First-principles data

HSE06 predicts that a near-interfacial V_Ge center in a HfO₂-on-Ge(001) stack (site coordinated to 4 Ge in the Ge layer, 4.7 Å below its upper (001) interface with HfO₂ (interface 1)) (remark: one site in one model; one charge is only metastable; not converged with the cell's size; this method missed its lab check) has a vertical CTL (-3 → -4) referenced to the Ge VBM of 1.19 eV, a Franck-Condon shift in the final state of the -3 → -4 charge transition of 0.16 eV, a vertical CTL (-4 → -3) referenced to the Ge VBM of 0.89 eV, a Franck-Condon shift in the final state of the -4 → -3 charge transition of 0.14 eV and a total mass-weighted displacement, -3/-4 of 2.9 amu^½ Å.